The (10-11) surface plane of Au2AgZn4 (R-3m, #166) (slab thickness = 3.7 Å) was studied in r2SCAN, where its surface formation energy equals 0.96 J/m^2.
AlB7Sb8 (Imm2, #44) was studied in PET-OMat-S (machine-learned potential), where its bulk modulus B_0 equals 77 GPa.
Chromium at the tin position (CrSn) in orthorhombic Cd2SnO4 (1/4 substitution) was studied in PBEsol, where its net μ_spin per cell equals 1.938 Bohr magnetons and its largest local magnetic moment (spin contribution) equals 1.737 Bohr magnetons.
Within PET-OMAD-S (machine-learned potential), Pd2AgSn8 (C2/m, #12) is found to have a minimum optical phonon frequency ω_min at the Γ point (imaginary modes negative) of 17.72 cm^-1.
Within PBEsol, the (1 0 1) surface plane of Cr3B2 (P4/mbm, #127) (slab thickness = 8.9 Å) is found to have a calculated E_g of 0.00 eV. Experimentally, bulk Cr3B2 (phase not stated) has a band gap of 0 eV (metallic, no gap).
Within r2SCAN, Ca3Cu4Ga4 (I-43m) is found to have a volume of 19.0 A^3/atom.
BaGa2Ge2 (P-3m1, #164) was studied in PBEsol, where its D(E) averaged from about 0.4 eV below to about 0.4 eV above E_F equals 0.276 states/eV per atom.
Within r2SCAN, tungsten at the tantalum position (WTa) in Ta2CrMn3 (R-3m, #166) (1/8 substitution) (remark: doubtful) is found to have an a-axis length of 4.959 angstrom, a length of lattice vector c of 11.63 angstrom, a mean dopant-site bond length (CN = 16) of 2.887 angstrom and a ΔV/V (per-atom volumes) of -0.648 %.